DFT results

Formula, Case, Method, Remark, net growth per cycle (GPC) of Rh at 100 °C [atoms/nm²]
"ABC-type thermal ALD of Rh on Rh(111) (A = Rh(EtCp)(CO)2, B = O₂, C = CH₃OH)", "doses: 10 Pa for 2 s then 100 Pa for 10 s then 100 Pa for 10 s, with 5 s purges", a mean-field microkinetic model on optB88-vdW//rev-vdW-DF2 (worse than guessing on published processes), "this model missed its lab check; the model has no sink for the precursor's carbon, so any that stays limits growth; no growth of Rh, with solid C favoured; that may be false, as this functional puts deposition too far uphill", 0.00